Calculated properties

GGA-PBEsol run on ordered GeS1.5Te0.5 [P3m1] (remark: doubtful: it includes the strain energy of another functional's geometry) finished: E_f = -0.20 eV atom⁻¹
PET-OMat-S+D3(BJ) (machine-learned potential) run on ordered Rb0.5K0.5LiTe [P4mm] finished: E_f = -1.10 eV atom⁻¹
r²SCAN run on RbTlSiSe3 [P1] finished: E_f = -0.87 eV atom⁻¹
r²SCAN run on Hg4Zn3Se2Te5 [R3m] finished: E_f = -0.36 eV atom⁻¹
rev-vdW-DF2 run on Ti2Ru [Cmcm] (remark: doubtful: it includes the strain energy of another functional's geometry) finished: E_f = -0.54 eV atom⁻¹
AM05 run on ordered Cd0.5Zn0.5SiP2 [I-4] finished: E_f = -0.25 eV atom⁻¹
GGA-PBEsol run on Na3SeF [Pm-3m] finished: E_f = -1.69 eV atom⁻¹
mBEEF run on Al7P2AsSb4 [R3m] (remark: doubtful: it includes the strain energy of another functional's geometry) finished: E_f = -0.40 eV atom⁻¹
OFR2 run on Hf2TiN3 [I4/mmm] finished: E_f = -1.98 eV atom⁻¹
GGA-PBEsol run on Föppl-structure LiO finished: E_f = -1.45 eV atom⁻¹ [lab value: formation enthalpy -636 kJ/mol for Li2O2, or -1.65 eV/atom (hexagonal)]
HSE06 run on Zr3WSi2 [Fmm2] finished: E_f = -0.65 eV atom⁻¹
optB86b-vdW run on CaInN [P4/nmm] finished: E_f = -0.69 eV atom⁻¹
mBEEF run on Si2Se3 [R-3m] (remark: doubtful: it includes the strain energy of another functional's geometry) finished: E_f = -0.06 eV atom⁻¹
r²SCAN run on Cu3PSe4 [P-43m] finished: E_f = -0.18 eV atom⁻¹
rev-vdW-DF2 run on Sr4PbSe5 [I4/m] (remark: doubtful: it includes the strain energy of another functional's geometry) finished: E_f = -1.82 eV atom⁻¹
RPA@r²SCAN run on HfZr2Ni [P4/mmm] finished: E_f = -0.17 eV atom⁻¹
r²SCAN run on Ni3V2O8 [P-1] finished: E_f = -1.86 eV atom⁻¹
GGA-PBEsol run on TlGeP [P3m1] finished: E_f = 0.15 eV atom⁻¹
r²SCAN run on Ti5Mo4Al [P4/mmm] finished: E_f = -0.15 eV atom⁻¹
vdW-DF2 run on CaMn2O8 [P-3m1] finished: E_f = -1.94 eV atom⁻¹
SevenNet-0 (machine-learned potential) run on Nb2W3Mo4 [P-3m1] finished: E_f = -0.16 eV atom⁻¹
PET-MAD-S 1.6+D3(BJ) (machine-learned potential) run on Cs2Pt [Fm-3m] finished: E_f = -0.07 eV atom⁻¹
OFR2 run on TiPdPt [P63/mmc] (remark: doubtful: it includes the strain energy of another functional's geometry) finished: E_f = -0.79 eV atom⁻¹
rev-vdW-DF2 run on ScSbS2 [P1] finished: E_f = -1.37 eV atom⁻¹
HSE06 run on La2NiCuGe2 [P-6m2] finished: E_f = -0.76 eV atom⁻¹
LDA run on Sc3Rh3Fe2CoCd3 [Imm2] (remark: doubtful: it includes the strain energy of another functional's geometry) finished: E_f = -0.27 eV atom⁻¹
GGA-PBEsol run on Mn6Al2GaSi3 [Immm] finished: E_f = -0.28 eV atom⁻¹
PET-OMAD-S (machine-learned potential) run on BaAgIn2 [R3m] finished: E_f = -0.31 eV atom⁻¹
PET-MAD-S 1.6 (machine-learned potential) run on Zn6SeTe5 [Pmm2] finished: E_f = -0.63 eV atom⁻¹
SevenNet-l3i5+D3(BJ) (machine-learned potential) run on Ca2Cu4SeS3 [Cm] finished: E_f = -0.98 eV atom⁻¹
AM05 run on Nb2MoRh [Fm-3m] finished: E_f = -0.20 eV atom⁻¹
GGA-PBEsol run on V2Se5 [C2/c] finished: E_f = -0.46 eV atom⁻¹